Formula  Symmetry  Case  Functional  Remark  Result
reaction TiCpCl3* + H* → TiCl3* + CpH* on Al-terminated γ-TiAl(110)  -  -  optB88-vdW//rev-vdW-DF2  the same calculation in rev-vdW-DF2 missed its lab check; the path may rise further; only an estimate, as no saddle converged  activation barrier from the separately adsorbed reactants 0.86 eV
alpha-quartz SiO2  P3221  C on Si's site next to Mg on Si's site, charge -1, spin 1/2, about C1 symmetry, nucleus: O with 1 Si at 1.66 Å, with the most spin  PBEsol on HSE06 geometries  -  isotropic ¹⁷O hyperfine coupling a -18.6 MHz; axial ¹⁷O hyperfine coupling b (A∥ = a + 2b) -107 MHz; quadrupole coupling eQVzz/h of ¹⁷O -11.7 MHz; net spin on the atom (in its Voronoi cell) 0.743 electrons
4H-SiC  P63mc  As migration by the vacancy mechanism, path: the lowest for long-range travel, on Si's site, paired with a vacancy of Si, charge +1  DFT-r2SCAN  a change of spin could lower the barrier; not checked against measurements  migration barrier 5.65 eV
clean Mo(110)  -  C atom (bonded to 3 H and C) of intact adsorbed BuOH, coverage 0.89 per nm²  RPBE ΔSCF on r2SCAN+rVV10 geometries  not checked against measurements; the hole is probably overscreened in this small cell  core-level C 1s binding-energy shift (relative to C bonded to 3 H and C in gaseous BuOH, after adding the adsorbate-free surface's work function) -1.07 eV
initially bare Al(111), after adsorbing 3.6 N per nm²  -  removal of one surface atom as Al(g), 0.83 nm² cell  RPBE//r2SCAN+rVV10  not checked against measurements; a rebuilt layer, which a real surface needn't reach; an upper bound  removal energy (at the easiest site found, with any ligands taken from the surface) 4.09 eV
C6H6O3 dissolved in water  -  singlet, protonated at phenolic O; ligand, in any protonation state: maltolate  B3LYP-D4/C-PCM with no outer waters  -  highest harmonic wavenumber 3636 cm-1
gaseous CoCl2(tmeda)  -  name: dichloro(tetramethylethylenediamine)cobalt  PBE0-D3(BJ)//ωB97X-D3(BJ)  not checked against measurements  vertical ionization energy 7.84 eV; adiabatic ionization energy 7.60 eV; vertical electron affinity 0.19 eV; adiabatic electron affinity 0.46 eV; anion vertical detachment energy 0.71 eV
Si2Cl6 on am-Al2O3 with a surface OH concentration of 7.2×10¹⁴ cm⁻²  -  coverage 0.90 per nm², intact  RPBE-D3//r2SCAN+rVV10  not checked against measurements; one small patch, and a learned potential made the glass; the surface is metastable, as it has a lower form; a bond of the surface opens  adsorption energy (negative if bound) -1.02 eV